Computed values

Measurements on Mo (Im-3m) find a mean surface energy of 1.96 J/m² (solid at melting point).
Task: estimate the PBE result for the (110) surface of Mo (Im-3m) (8.9 Å film).
Answer: specific surface energy 2.8 J m⁻²

Q: What does PET-OMAD-S (machine-learned potential) give for the (100) surface of PdZnAl4 (I422) (12.4 Å film)?
A: The specific surface energy is 1.2 J m⁻².